Relaxed structures from a DFT study of these cases:
- an O vacancy with added H near the interface of orthorhombic Hf0.5Zr0.5O2(100) on amorphous SiO2
- an O vacancy near the interface of orthorhombic Hf0.5Zr0.5O2(100) on amorphous SiO2

They can include metastable forms and reference structures, such as a clean host or a free molecule. Learned potentials proposed many of the starting structures, and made any amorphous part.

A periodic cell (Hf25O173Si37Zr25, charge +2), relaxed in r2SCAN:
260
Lattice="11.3069 0 0 0.0483 11.343 0 0 0 25.8547" pbc="T T T"
O 9.664 7.971 0.003
O 6.726 1.038 0.154
O 2.854 5.97 0.18
O 4.927 7.623 0.233
O 9.293 1.862 0.3
O 0.305 6.739 0.336
O 7.244 8.807 0.261
O 2.429 10.884 0.342
O 4.847 4.065 0.422
Zr 2.425 1.807 0.912
Zr 9.096 4.096 0.939
Hf 1.069 4.916 0.879
Hf 3.535 9.261 1.026
Zr 11.282 8.592 1.162
Zr 4.637 5.805 1.284
Zr 6.824 10.665 1.263
Hf 10.47 0.581 1.415
Hf 5.914 2.741 1.363
Hf 8.222 7.377 1.403
O 8.796 10.704 1.743
O 4.248 1.552 1.772
O 10.904 3.673 1.827
O 6.584 6.167 1.866
O 1.842 8.425 1.886
O 7.691 3.301 2.441
O 2.031 3.4 2.419
O 5.323 10.078 2.425
O 0.933 1.073 2.457
O 8.89 5.59 2.595
O 9.911 7.91 2.558
O 3.247 5.58 2.699
O 4.149 7.921 2.669
O 11.042 10.213 2.691
O 6.494 1.005 2.751
O 5.293 3.979 3.029
O 0.711 6.104 2.965
O 7.479 8.648 2.988
O 9.792 1.588 3.117
O 3.001 10.714 3.057
Zr 4.596 0.491 3.614
Zr 0.266 2.833 3.596
Zr 7.05 5.094 3.647
Zr 2.406 7.311 3.604
Zr 9.263 9.68 3.709
Hf 7.959 1.793 4.016
Hf 3.424 4.057 4.014
Hf 10.307 6.283 4.002
Hf 5.633 8.579 3.965
Hf 1.251 10.868 3.989
O 3.48 1.96 4.478
O 10.331 4.216 4.53
O 5.813 6.518 4.486
O 1.245 8.78 4.535
O 8.09 11.079 4.548
O 0.508 1.27 5.063
O 7.303 3.534 5.077
O 2.746 5.8 5.144
O 9.568 8.078 5.061
O 5.053 10.327 5.066
O 1.668 3.545 5.239
O 8.462 5.813 5.232
O 6.176 1.278 5.344
O 3.932 8.073 5.3
O 10.705 10.372 5.311
O 4.679 4.234 5.73
O 0.167 6.508 5.748
O 6.953 8.802 5.702
O 9.172 1.99 5.794
O 2.451 11.06 5.765
Zr 2.296 1.787 6.285
Zr 9.118 4.069 6.288
Zr 4.569 6.327 6.277
Zr 0.063 8.616 6.276
Zr 6.857 10.873 6.287
Hf 10.373 0.614 6.64
Hf 5.868 2.864 6.648
Hf 1.367 5.125 6.649
Hf 8.125 7.41 6.578
Hf 3.639 9.665 6.632
O 6.429 6.224 7.128
O 4.138 1.714 7.212
O 10.951 3.965 7.207
O 1.893 8.572 7.209
O 8.681 10.825 7.214
O 0.828 1.121 7.678
O 7.626 3.428 7.736
O 3.138 5.651 7.716
O 9.873 7.953 7.663
O 5.398 10.231 7.723
O 1.998 3.386 7.937
O 8.797 5.678 7.86
O 4.254 7.978 7.914
O 11.033 10.201 7.917
O 6.532 1.151 7.989
O 5.25 3.954 8.429
O 0.749 6.277 8.378
O 7.496 8.551 8.35
O 3.05 10.79 8.439
O 9.766 1.76 8.491
Zr 6.944 5.215 8.898
Zr 2.472 7.434 8.905
Zr 9.198 9.719 8.913
Zr 4.724 0.644 8.951
Zr 0.194 2.891 8.958
Hf 10.213 6.424 9.192
Hf 1.213 10.817 9.215
Hf 7.92 1.937 9.335
Hf 3.43 4.054 9.319
Hf 5.69 8.704 9.286
O 5.701 6.64 9.708
O 10.361 4.376 9.896
O 1.256 8.784 9.861
O 3.496 1.963 9.956
O 8.249 11.279 10.001
O 0.529 1.196 10.246
O 9.622 8.133 10.249
O 2.729 5.812 10.263
O 7.322 3.689 10.429
O 8.411 5.951 10.397
O 5.065 10.454 10.406
O 10.695 10.351 10.482
O 6.141 1.466 10.599
O 1.615 3.524 10.626
O 3.816 8.204 10.639
O 7.027 9.001 10.915
O 4.66 4.292 11.055
O 0.089 6.653 11.113
O 2.28 10.895 11.189
O 9.101 2.154 11.277
Zr 9.046 4.281 11.543
Zr 4.468 6.393 11.459
Zr 2.254 1.605 11.552
Zr 0.116 8.712 11.609
Zr 6.777 11.039 11.585
Hf 10.227 0.542 11.684
Hf 1.232 5.238 11.839
Hf 8.184 7.54 11.751
Hf 5.936 3.079 12.125
O 6.392 6.388 12.179
Hf 3.625 9.674 12.219
O 10.896 3.979 12.515
O 0.389 1.518 12.742
O 8.574 10.893 12.693
O 2.957 5.911 12.799
O 9.713 8.394 12.823
O 3.683 1.054 12.878
O 8.822 5.869 12.984
O 1.692 8.668 12.95
O 6.26 1.3 13.131
O 5.362 10.444 13.08
O 10.911 10.445 13.125
O 7.478 3.881 13.229
O 4.648 7.808 13.156
O 1.964 3.341 13.275
Si 0.349 2.948 13.489
O 7.3 8.351 13.49
O 4.604 3.489 13.604
Si 6.128 7.294 13.583
Si 9.459 9.825 13.595
Si 4.948 0.554 13.804
O 0.783 5.86 13.787
Si 7.855 5.219 14.157
O 3.197 10.072 14.199
Si 2.265 6.143 14.318
Si 3.23 3.554 14.413
O 6.539 6.101 14.637
Si 2.094 8.992 14.598
O 11.069 2.858 14.931
O 2.577 7.515 15.072
O 9.021 9.732 15.116
O 2.927 4.941 15.171
O 4.897 0.785 15.408
O 2.898 2.354 15.446
O 8.749 4.996 15.468
O 1.143 9.433 15.826
O 0.237 0.43 15.908
Si 10.995 1.893 16.233
O 9.518 7.407 16.286
Si 4.144 1.888 16.377
O 5.001 3.272 16.548
O 9.433 1.74 16.59
Si 9.094 8.954 16.555
Si 9.417 5.838 16.7
Si 0.395 10.454 16.85
O 10.806 5.098 17.095
O 7.444 3.225 17.312
O 10.303 9.745 17.291
O 0.499 2.669 17.388
O 7.69 9.069 17.383
Si 5.983 3.705 17.77
O 3.704 1.406 17.857
Si 8.63 2.314 17.873
O 8.575 5.727 18.05
Si 11.059 3.888 18.166
O 6.04 5.275 18.184
O 1.04 10.971 18.26
O 8.007 1.087 18.701
O 9.672 3.231 18.721
Si 7.073 8.944 18.915
O 5.537 2.812 19.036
Si 7.319 5.89 19.024
O 5.462 9.078 19.205
Si 4.268 1.859 19.336
O 0.685 4.344 19.364
O 7.333 7.441 19.421
O 10.137 0.039 19.744
O 1.316 6.9 19.708
O 7.869 10.035 19.803
Si 0.397 10.874 19.776
Si 8.543 0.134 19.893
O 4.755 0.539 20.101
O 0.453 9.311 20.102
O 3.288 2.645 20.377
O 7.482 5.051 20.387
Si 1.199 5.441 20.398
O 3.053 8.795 20.415
Si 1.534 8.241 20.595
Si 4.667 8.797 20.618
O 2.669 5.095 20.935
O 1.096 0.349 20.966
O 5.11 4.3 21.223
O 8.197 0.847 21.288
Si 3.586 3.88 21.424
O 5.122 7.424 21.357
Si 4.739 0.163 21.683
Si 6.62 4.585 21.673
O 0.202 5.516 21.675
O 5.091 9.931 21.698
O 1.105 7.928 22.132
O 7.31 3.233 22.21
O 3.309 0.435 22.336
Si 1.715 0.606 22.442
Si 7.346 1.635 22.385
O 5.847 1.034 22.469
O 6.514 5.749 22.803
Si 0.456 6.611 22.843
Si 5.452 6.977 22.883
O 3.371 3.635 23.018
O 1.388 2.081 23.051
O 1.241 10.909 23.604
O 4.095 6.609 23.677
O 10.396 6.766 23.686
O 6.153 8.178 23.746
O 8.125 1.385 23.789
O 1.596 6.164 23.887
Si 2.473 2.794 24.069
Si 2.824 6.892 24.667
O 3.27 1.684 24.926
O 2.647 8.426 25.162
Si 5.868 8.642 25.246
Si 1.136 11.082 25.198
Si 7.923 1.879 25.28
Si 10.167 6.423 25.264
O 1.839 3.542 25.428
O 10.655 4.761 25.495
O 5.197 10.07 25.636
O 7.421 3.379 25.651
O 0.585 1.198 25.76
O 8.623 5.88 25.826
O 11.186 10.251 25.851

A periodic cell (Hf25O173Si37Zr25), relaxed in r2SCAN:
260
Lattice="11.3069 0 0 0.0483 11.343 0 0 0 25.8547" pbc="T T T"
O 9.683 7.993 0.002
O 11.184 10.273 0.029
O 6.729 1.068 0.16
O 2.873 6.006 0.162
O 4.942 7.65 0.226
O 7.261 8.841 0.25
O 9.304 1.887 0.285
O 0.341 6.782 0.313
O 4.871 4.114 0.402
O 2.442 10.919 0.369
Zr 9.11 4.125 0.946
Hf 1.09 4.974 0.943
Zr 2.419 1.845 0.953
Hf 3.553 9.299 1.056
Zr 11.293 8.61 1.187
Zr 4.644 5.839 1.297
Zr 6.832 10.693 1.274
Hf 10.464 0.615 1.436
Hf 5.909 2.779 1.362
Hf 8.229 7.402 1.399
O 8.798 10.743 1.737
O 4.25 1.595 1.776
O 10.915 3.688 1.823
O 6.596 6.196 1.852
O 1.862 8.445 1.875
O 7.689 3.324 2.429
O 2.027 3.417 2.439
O 5.316 10.089 2.405
O 0.938 1.095 2.458
O 8.898 5.614 2.581
O 9.911 7.931 2.556
O 6.482 1.026 2.746
O 3.209 5.59 2.667
O 4.16 7.921 2.658
O 11.039 10.24 2.684
O 0.702 6.128 2.931
O 5.288 4.033 3.004
O 7.482 8.683 2.96
O 3.009 10.729 3.028
O 9.786 1.622 3.109
Zr 4.596 0.512 3.624
Zr 0.262 2.861 3.619
Zr 2.424 7.334 3.622
Zr 7.061 5.123 3.654
Zr 9.27 9.705 3.722
Hf 7.948 1.822 4.022
Hf 3.43 4.086 4.025
Hf 10.309 6.307 4.014
Hf 5.648 8.597 3.965
Hf 1.257 10.892 3.984
O 3.494 1.992 4.458
O 10.333 4.247 4.514
O 5.821 6.538 4.464
O 1.242 8.802 4.494
O 8.091 11.108 4.524
O 0.509 1.292 5.033
O 5.063 10.345 5.039
O 7.294 3.565 5.064
O 2.755 5.822 5.128
O 9.572 8.1 5.053
O 1.68 3.564 5.237
O 8.473 5.837 5.221
O 6.183 1.303 5.341
O 3.943 8.091 5.267
O 10.713 10.395 5.271
O 4.685 4.258 5.721
O 0.189 6.529 5.717
O 6.964 8.819 5.671
O 2.472 11.087 5.723
O 9.167 2.028 5.759
Zr 2.309 1.81 6.294
Zr 9.111 4.096 6.307
Zr 4.574 6.356 6.295
Zr 0.078 8.642 6.273
Zr 6.856 10.897 6.296
Hf 10.363 0.646 6.614
Hf 8.128 7.436 6.593
Hf 3.65 9.685 6.626
Hf 5.863 2.888 6.67
Hf 1.37 5.146 6.665
O 6.436 6.236 7.105
O 1.928 8.566 7.133
O 4.139 1.747 7.199
O 10.953 3.987 7.171
O 8.679 10.852 7.174
O 0.823 1.142 7.604
O 9.897 7.967 7.639
O 7.629 3.447 7.726
O 3.149 5.665 7.702
O 5.407 10.246 7.682
O 11.032 10.232 7.826
O 1.996 3.401 7.947
O 8.792 5.706 7.855
O 4.276 7.991 7.876
O 6.531 1.171 7.992
O 7.51 8.575 8.319
O 9.766 1.778 8.431
O 5.246 3.963 8.43
O 0.758 6.277 8.351
O 3.063 10.826 8.388
Zr 6.952 5.238 8.921
Zr 2.494 7.443 8.907
Zr 9.22 9.752 8.902
Zr 4.751 0.649 8.98
Zr 0.178 2.913 8.968
Hf 1.205 10.852 9.134
Hf 10.22 6.464 9.198
Hf 5.707 8.723 9.294
Hf 7.934 1.946 9.363
Hf 3.432 4.038 9.357
O 1.19 8.795 9.637
O 5.702 6.631 9.682
O 10.34 4.404 9.852
O 3.521 1.963 10.004
O 8.291 11.3 9.986
O 0.626 1.235 10.118
O 9.604 8.181 10.223
O 2.748 5.814 10.259
O 5.107 10.47 10.308
O 7.308 3.722 10.423
O 8.424 6.001 10.411
O 10.714 10.405 10.373
O 3.893 8.216 10.541
O 6.19 1.467 10.649
O 1.608 3.556 10.645
O 7.031 8.98 10.933
O 0.062 6.642 11.034
O 4.671 4.299 11.065
O 2.172 10.803 11.138
O 9.174 2.235 11.155
Zr 2.162 1.569 11.531
Zr 9.047 4.308 11.513
Zr 4.462 6.412 11.459
Zr 0.231 8.754 11.484
Hf 9.997 0.437 11.677
Zr 6.753 10.975 11.711
Hf 8.264 7.595 11.829
Hf 1.25 5.317 11.851
Hf 5.91 3.059 12.132
O 6.403 6.408 12.15
Hf 3.401 9.54 12.192
O 10.874 4.043 12.535
O 0.256 1.518 12.623
O 8.482 11.132 12.62
O 3.478 0.961 12.95
O 3.04 5.794 12.865
O 9.914 8.234 12.859
O 8.792 5.85 13.008
O 11.012 10.372 12.972
O 5.2 10.383 13.126
O 6.087 1.282 13.162
O 7.454 3.847 13.244
O 4.624 7.774 13.16
O 1.896 3.284 13.284
Si 0.276 2.908 13.424
O 7.305 8.336 13.517
O 4.531 3.416 13.6
Si 6.12 7.285 13.557
Si 4.797 0.498 13.795
O 0.819 5.926 13.771
Si 10.345 9.305 14.016
O 2.659 9.81 14.036
Si 7.817 5.196 14.154
Si 2.301 6.128 14.342
Si 3.158 3.509 14.403
O 6.497 6.076 14.618
O 0.32 8.681 14.77
O 11.035 2.72 14.884
Si 1.889 8.922 15.121
O 9.228 9.62 15.14
O 2.87 4.88 15.207
O 2.577 7.451 15.2
O 4.742 0.661 15.422
O 2.847 2.342 15.487
O 8.694 4.999 15.494
O 0.365 0.306 15.959
Si 11.062 1.776 16.196
Si 4.091 1.825 16.38
O 5.046 3.147 16.543
O 9.536 7.36 16.453
O 9.51 1.572 16.601
Si 9.244 8.951 16.634
O 1.824 9.581 16.62
Si 9.417 5.774 16.731
O 10.81 5.009 17.055
Si 0.589 10.503 17.118
O 0.545 2.624 17.324
O 7.492 3.074 17.314
O 7.825 9.161 17.439
O 10.503 9.678 17.379
Si 6.033 3.579 17.752
O 3.667 1.391 17.888
Si 8.692 2.167 17.858
Si 11.084 3.807 18.125
O 8.635 5.572 18.115
O 6.093 5.156 18.151
O 0.921 11.312 18.483
O 8.065 0.939 18.686
O 9.729 3.094 18.705
Si 7.102 8.919 18.904
Si 7.336 5.808 19.008
O 5.562 2.741 19.052
O 5.487 9.07 19.188
O 0.666 4.323 19.342
O 7.321 7.381 19.299
Si 4.254 1.841 19.352
O 1.289 6.897 19.686
O 7.824 9.952 19.919
Si 8.469 0.063 19.979
Si 0.346 10.947 19.952
O 10.099 11.268 20.044
O 4.714 0.524 20.142
O 0.564 9.367 20.067
O 3.296 2.652 20.398
O 7.473 5.057 20.425
Si 1.167 5.432 20.372
O 3.099 8.726 20.405
Si 1.562 8.232 20.57
Si 4.706 8.791 20.607
O 2.634 5.093 20.924
O 1.018 0.43 21.122
O 5.084 4.358 21.204
O 8.018 0.875 21.277
O 5.206 7.435 21.347
Si 3.573 3.902 21.432
Si 4.7 0.154 21.724
Si 6.587 4.609 21.697
O 0.184 5.525 21.662
O 5.08 9.927 21.706
O 1.087 7.939 22.096
O 7.229 3.248 22.26
O 3.275 0.411 22.383
Si 7.255 1.652 22.433
O 5.764 1.046 22.548
Si 1.702 0.649 22.556
O 6.506 5.759 22.838
Si 0.46 6.623 22.83
Si 5.472 7.011 22.893
O 3.382 3.67 23.03
O 1.402 2.131 23.139
O 4.093 6.669 23.65
O 10.407 6.781 23.68
O 6.176 8.21 23.748
O 1.225 10.924 23.668
O 8.1 1.395 23.793
O 1.619 6.2 23.858
Si 2.509 2.849 24.128
Si 2.83 6.939 24.664
O 3.306 1.73 24.962
O 2.662 8.471 25.153
Si 7.926 1.906 25.289
Si 10.191 6.449 25.269
Si 5.879 8.675 25.25
Si 1.136 11.104 25.257
O 1.869 3.587 25.48
O 10.684 4.8 25.518
O 7.433 3.409 25.641
O 5.207 10.103 25.628
O 0.59 1.23 25.781
O 8.64 5.904 25.813

A periodic cell (HHf25O173Si37Zr25, charge +3), relaxed in r2SCAN:
261
Lattice="11.3069 0 0 0.0483 11.343 0 0 0 25.8547" pbc="T T T"
O 9.661 7.981 0
O 11.18 10.264 0
O 6.724 1.048 0.149
O 2.852 5.979 0.178
O 4.927 7.628 0.223
O 9.29 1.872 0.303
O 0.299 6.746 0.336
O 7.242 8.815 0.26
O 2.428 10.889 0.344
O 4.843 4.071 0.423
Zr 2.428 1.815 0.907
Zr 9.095 4.104 0.931
Hf 1.067 4.922 0.862
Hf 3.531 9.256 0.999
Zr 11.277 8.601 1.157
Zr 4.635 5.813 1.275
Zr 6.818 10.675 1.254
Hf 10.469 0.59 1.411
Hf 5.916 2.749 1.358
Hf 8.22 7.386 1.398
O 8.792 10.712 1.745
O 4.248 1.563 1.777
O 10.903 3.687 1.827
O 6.58 6.175 1.866
O 1.839 8.437 1.884
O 7.69 3.314 2.441
O 2.032 3.411 2.421
O 5.327 10.095 2.43
O 0.929 1.085 2.461
O 8.889 5.6 2.596
O 9.908 7.921 2.556
O 6.497 1.019 2.746
O 3.251 5.594 2.7
O 4.151 7.937 2.663
O 11.042 10.222 2.689
O 5.292 3.985 3.034
O 0.712 6.119 2.972
O 7.476 8.65 2.994
O 9.791 1.599 3.12
O 3.001 10.731 3.075
Zr 4.597 0.506 3.606
Zr 0.266 2.845 3.585
Zr 7.045 5.105 3.638
Zr 2.404 7.324 3.591
Zr 9.257 9.693 3.698
Hf 7.958 1.806 4.006
Hf 3.421 4.069 4.007
Hf 10.304 6.295 3.994
Hf 5.629 8.593 3.958
Hf 1.248 10.88 3.984
O 3.477 1.971 4.489
O 10.329 4.226 4.534
O 5.809 6.529 4.492
O 1.243 8.79 4.537
O 8.08 11.091 4.548
O 0.507 1.283 5.069
O 7.303 3.545 5.079
O 2.744 5.814 5.146
O 9.565 8.089 5.061
O 5.049 10.341 5.076
O 1.665 3.559 5.241
O 8.454 5.825 5.232
O 6.163 1.296 5.337
O 3.93 8.088 5.303
O 10.695 10.385 5.3
O 4.672 4.247 5.737
O 6.947 8.815 5.712
O 9.166 2 5.798
O 0.157 6.515 5.756
O 2.441 11.069 5.782
Zr 2.299 1.799 6.276
Zr 9.118 4.079 6.273
Zr 4.565 6.339 6.266
Zr 0.062 8.626 6.261
Zr 6.847 10.891 6.27
Hf 10.38 0.626 6.62
Hf 5.869 2.881 6.639
Hf 1.366 5.136 6.64
Hf 8.12 7.418 6.564
Hf 3.64 9.675 6.632
O 6.422 6.236 7.137
O 4.135 1.73 7.227
O 10.948 3.973 7.217
O 1.894 8.578 7.211
O 8.677 10.84 7.205
O 0.828 1.133 7.685
O 7.622 3.445 7.738
O 3.134 5.666 7.722
O 9.863 7.966 7.663
O 5.401 10.248 7.746
O 2.002 3.397 7.943
O 8.796 5.685 7.858
O 4.252 7.996 7.929
O 11.038 10.208 7.89
O 6.532 1.167 7.974
O 5.249 3.967 8.444
O 0.744 6.284 8.385
O 7.489 8.551 8.366
O 9.771 1.762 8.5
O 3.058 10.803 8.456
Zr 4.73 0.665 8.942
Zr 0.196 2.902 8.947
Zr 6.938 5.233 8.889
Zr 2.465 7.442 8.897
Zr 9.183 9.736 8.87
Hf 10.204 6.427 9.177
Hf 1.21 10.835 9.185
Hf 7.918 1.946 9.312
Hf 3.426 4.073 9.318
Hf 5.687 8.723 9.293
O 5.686 6.662 9.726
O 1.233 8.796 9.84
O 10.382 4.397 9.917
O 3.505 1.97 9.983
O 8.206 11.271 9.973
O 0.547 1.206 10.256
O 2.722 5.824 10.274
O 9.627 8.148 10.256
O 7.328 3.701 10.422
O 8.409 5.964 10.394
O 10.652 10.395 10.425
O 5.053 10.486 10.46
O 6.15 1.483 10.589
O 1.619 3.523 10.63
O 3.803 8.242 10.676
O 7.012 9.009 10.941
O 4.65 4.322 11.077
O 0.097 6.666 11.136
O 2.24 10.871 11.204
O 9.096 2.145 11.266
Zr 9.04 4.286 11.541
Zr 4.468 6.413 11.461
Zr 11.32 8.75 11.505
Zr 2.262 1.59 11.554
Zr 6.821 11.057 11.584
Hf 10.249 0.571 11.675
Hf 1.187 5.205 11.823
Hf 8.158 7.535 11.765
Hf 5.956 3.082 12.084
O 6.383 6.377 12.191
Hf 3.718 9.778 12.182
O 10.888 3.936 12.509
O 8.632 10.903 12.696
O 3.715 0.9 12.84
O 0.397 1.493 12.769
O 2.838 6.059 12.795
H 2.073 7.633 12.793
O 9.698 8.375 12.821
O 8.819 5.856 12.98
O 1.686 8.528 12.951
O 6.296 1.308 13.11
O 5.451 10.42 13.135
O 10.975 10.37 13.06
O 7.481 3.87 13.218
O 4.644 7.798 13.183
O 1.978 3.305 13.269
Si 0.352 2.933 13.505
O 7.305 8.316 13.52
O 4.59 3.391 13.562
Si 6.121 7.273 13.609
Si 9.502 9.812 13.59
Si 5.015 0.548 13.806
O 0.749 5.726 13.857
Si 7.859 5.2 14.161
O 3.162 10.021 14.17
Si 3.245 3.476 14.406
Si 2.218 6.051 14.381
O 6.531 6.063 14.643
Si 2.136 8.957 14.715
O 11.082 2.844 14.947
O 3 4.885 15.147
O 2.527 7.445 15.115
O 9.08 9.733 15.112
O 4.925 0.77 15.404
O 2.902 2.29 15.441
O 8.765 4.984 15.46
O 0.236 0.408 15.916
O 1.182 9.422 15.903
Si 10.996 1.875 16.248
O 9.53 7.398 16.277
Si 4.156 1.856 16.387
O 4.992 3.254 16.535
O 9.433 1.72 16.591
Si 9.105 8.944 16.555
Si 9.427 5.829 16.697
Si 0.392 10.46 16.896
O 10.816 5.088 17.091
O 7.438 3.209 17.288
O 10.309 9.728 17.309
O 0.499 2.654 17.398
O 7.693 9.065 17.364
Si 5.982 3.696 17.756
O 3.717 1.375 17.86
Si 8.622 2.304 17.868
O 8.576 5.718 18.037
Si 11.056 3.879 18.171
O 6.041 5.267 18.161
O 1.037 10.989 18.288
O 7.999 1.081 18.699
O 9.662 3.227 18.711
Si 7.071 8.94 18.901
O 5.535 2.807 19.022
Si 7.317 5.882 19.01
O 5.461 9.079 19.194
Si 4.275 1.851 19.341
O 0.677 4.34 19.367
O 7.328 7.435 19.396
O 1.311 6.899 19.705
O 10.129 0.039 19.752
O 7.871 10.026 19.789
Si 0.388 10.878 19.803
Si 8.533 0.129 19.894
O 4.77 0.54 20.112
O 0.452 9.312 20.112
O 3.288 2.641 20.37
O 7.478 5.046 20.373
Si 1.192 5.44 20.398
O 3.054 8.793 20.401
Si 1.537 8.239 20.593
Si 4.667 8.796 20.609
O 2.661 5.091 20.934
O 1.088 0.357 20.982
O 5.107 4.303 21.204
O 8.182 0.837 21.287
O 5.124 7.422 21.346
Si 3.586 3.88 21.416
Si 4.742 0.157 21.693
Si 6.616 4.582 21.661
O 0.194 5.519 21.674
O 5.089 9.925 21.696
O 1.119 7.923 22.134
O 7.3 3.229 22.201
O 3.309 0.432 22.339
Si 7.34 1.632 22.386
Si 1.718 0.61 22.451
O 5.846 1.024 22.489
O 6.511 5.746 22.793
Si 0.454 6.612 22.841
Si 5.453 6.976 22.871
O 3.382 3.635 23.012
O 1.392 2.085 23.058
O 1.24 10.912 23.609
O 4.093 6.613 23.668
O 10.395 6.778 23.683
O 6.156 8.176 23.738
O 8.132 1.394 23.787
O 1.59 6.157 23.891
Si 2.482 2.8 24.064
Si 2.822 6.891 24.655
O 3.278 1.693 24.93
O 2.642 8.426 25.154
Si 5.872 8.645 25.235
Si 1.133 11.09 25.199
Si 7.924 1.888 25.275
Si 10.164 6.432 25.258
O 1.844 3.548 25.425
O 10.652 4.767 25.487
O 5.197 10.073 25.63
O 7.419 3.387 25.651
O 0.586 1.208 25.765
O 8.621 5.889 25.825
